Computed values

Crystal, Space group, Functional, Result
Y6NiRh, "Pmc21, orthorhombic", DFT-r2SCAN, product of resistivity and electron mean free path along the least favourable axis 60.7 ×10⁻¹⁶ Ω m²; transport spin polarization 5 %
C5H6AgNO3, "P21/c, monoclinic", r2SCAN+rVV10, Bader partial charge averaged over Ag sites 0.66 e; Bader partial charge averaged over C sites 0.72 e; Bader partial charge averaged over O sites -1.24 e; Bader partial charge averaged over N sites -1.31 e; Bader partial charge averaged over H sites 0.13 e
HfNbNiGe2, C2/m, DFT-r2SCAN, per-atom electron population of the occupied Ge(4s) states 1.3; DOS-weighted average of E − E_F over occupied Ge 4s states -9.83 eV; per-atom electron population of the occupied Ge(4p) states 3.0; DOS-weighted average of E − E_F over occupied Ge 4p states -4.03 eV
Co2RhS4, "Imma, orthorhombic", DFT-r2SCAN, E_hull 6 meV/atom; crystal binding energy relative to isolated atoms 4.39 eV per atom; density 5.16 g/cc